Computed values

Crystal & Case & Theory & Remark & Magnitude of the electrostatic potential step across a lone HfSSe layer on this lattice [V] & Change in the electrostatic potential step (vacuum above minus below) [mV] & Switchable 2D polarization (half the magnitude of the change in the vertical dipole per area) [pC/m] & Interlayer binding energy (in AbC AbC stacking) [meV/Å²] & Sliding barrier (out of AbC AbC stacking) [meV per unit cell] & Sliding barrier per area (out of AbC AbC stacking) [meV/Å²] \\
\hline
bilayer of HfSSe (S-Hf-Se from the bottom) sliding from AbC AbC to AbC BcA stacking & sites lettered from the bottom, anions in capitals & r2SCAN+rVV10 & not checked against measurements & 0.055 & -41.8 & 0.185 & 17.31 & 25.40 & 2.158 \\